First-principles data

Ta4Mo, film with its surfaces parallel to the (100) planes, ~11 Å thick ({210} of the parent cubic lattice), outermost Ta replaced by Zr / DFT (PBEsol) / vacuum work function 3.62 eV
InBiSe2 (R3m), (11-20) surface plane, d_slab = 6.3 Å / HSEsol / ionization potential 4.86 eV
La2Pt2SbP (P3m1) / optB88-vdW / density of electronic states g(E) within roughly 0.4 eV on either side of the Fermi level 0.404 states/eV per atom
ZrAuIn (P6_3mc), (11-20) surface plane, d_slab = 11.4 Å / r²SCAN+SOC (remark: doubtful: it includes the strain energy of another functional's geometry) / E_surf 1.66 J m⁻²